Simulation summary

Hf2As in P4/nmm
functional: r²SCAN
remark: doubtful
power reflection coefficient at 589 nm: 49.58 %
extinction coefficient k at 589 nm: 2.788

WNb3(0001) surface in R-3m, thickness t = 4.6 Å
functional: r²SCAN
WF: 3.53 eV

Sn2ZrHfSe8 in P-1
functional: vdW-DF-C09
volume per atom: 25.4 Å³ per atom

Ga2Zn2Au2Ca in R-3m, silver on the zinc site, 1 of 8 replaced
functional: LDA
average DOS within approximately ±0.4 eV of the Fermi level: 0.356 states/eV per atom